Calculated properties

The reaction O-[C8H11O2Si]* + HfCp(NMe2)3 → O-Hf(C5H5)(NMe2)2* + [C8H11O2Si]NMe2* (HfCp(NMe2)3 = (cyclopentadienyl)tris(dimethylamido)hafnium) at a full inhibitor layer of trimethoxy(phenyl)silane (bound by SiPh(OMe)3 + H* → SiC8H11O2* + CH4O; 2.5 per nm²), less one molecule per cell, on amorphous HfO2 with 6.7 OH/nm² (1.19 nm² cell, gas at 10 Pa) was studied in transition-state theory on optB88-vdW//r2SCAN+rVV10 (remark: not checked against measurements; a spectator ligand has slipped on or left its metal; an unconfirmed saddle; one patch of a glass that a learned potential made; other bonds change too; the product can fall back, so it assumes a further step that takes 1 s; the reference layer relaxed to a lower form; with estimated vibrations), where its common logarithm of the net per-site reaction rate in s⁻¹ at 150 °C, competition from other reactions ignored equals -22.8, its common logarithm of the net per-site reaction rate in s⁻¹ at 250 °C, competition from other reactions ignored equals -21.5 and its common logarithm of the net per-site reaction rate in s⁻¹ at 350 °C, competition from other reactions ignored equals -20.9.
Within rev-vdW-DF2//r2SCAN+rVV10, the reaction [C6H6N]* + Ru(EtCp)(dmpd) → dmpd* + [C6H6N]Ru(EtCp) (Ru(EtCp)(dmpd) = (2,4-dimethylpentadienyl)(ethylcyclopentadienyl)ruthenium) at a full inhibitor layer of aniline (bound by aniline → C6H6N* + ½ H2; 5.4 per nm²) on bare Cu(111) (1.48 nm² cell) (remark: not checked against measurements; a surface atom is drawn up, over an unknown barrier; from a constrained structure, not a true saddle) is found to have a transition-state energy relative to the separated reactants of 3.36 eV and a reaction barrier from the adsorbed state of 3.82 eV.
The reaction Ru(EtCp)2 → RuC14H17* + H* (Ru(EtCp)2 = bis(ethylcyclopentadienyl)ruthenium) at a full inhibitor layer of (dimethylamino)trimethylsilane (bound by SiMe3(NMe2) → SiC3H9* + C2H6N*; 0.7 per nm²) on amorphous SiO2 dried to 1.4 free OH per nm², with strained Si atoms exposed (1.45 nm² cell) was studied in rev-vdW-DF2//r2SCAN+rVV10 (remark: not checked against measurements; an unconfirmed saddle; one patch of a glass that a learned potential made; the slab has a lower form), where its transition-state energy relative to the separated reactants equals 1.01 eV and its reaction barrier from the adsorbed state equals 1.98 eV.
The reaction MoO2(acac)2 → C10H13MoO6* + H* (by C-H scission, on the surface's metal atoms; MoO2(acac)2 = bis(acetylacetonato)dioxomolybdenum) at a full inhibitor layer of aniline (bound by aniline → C6H6N* + ½ H2; 4.5 per nm²), less one molecule per cell, on bare TiN(100) (1.78 nm² cell, gas at 10 Pa) was studied in transition-state theory on optB88-vdW//r2SCAN+rVV10 (remark: not checked against measurements; assumes that the H is carried off; from a constrained structure, not a true saddle; its electronic state is in doubt; other bonds change too; with estimated vibrations), where its common logarithm of the net per-site reaction rate in s⁻¹ at 150 °C, competition from other reactions ignored equals -3.9, its common logarithm of the net per-site reaction rate in s⁻¹ at 250 °C, competition from other reactions ignored equals -4.2 and its common logarithm of the net per-site reaction rate in s⁻¹ at 350 °C, competition from other reactions ignored equals -4.4.
Within transition-state theory on rev-vdW-DF2//r2SCAN+rVV10, the reaction Ru(acac)3 → Ru(acac)2* + acac* (Ru(acac)3 = tris(acetylacetonato)ruthenium) at a full inhibitor layer of bis(dimethylamino)dimethylsilane (bound by SiMe2(NMe2)2 → SiC6H17N2* + ½ H2; 1.9 per nm²) on clean Ru(0001) (1.57 nm² cell, gas at 10 Pa) (remark: not checked against measurements; a structure isn't fully relaxed; a surface atom is drawn up, over an unknown barrier; from a constrained structure, not a true saddle; with estimated vibrations) is found to have a log10 of the forward rate constant from the adsorbed state (s⁻¹) at 250 °C of -44.9.
Within rev-vdW-DF2//r2SCAN+rVV10, methoxo(methyl)bis(methylcyclopentadienyl)hafnium adsorbed on a full inhibitor layer of aniline (bound by aniline → C6H6N* + ½ H2; 2.7 per nm²), less one molecule per cell, on clean W(110) (1.48 nm² cell) (remark: not checked against measurements) is found to have a non-dissociative adsorption energy (negative if bound) of -1.02 eV.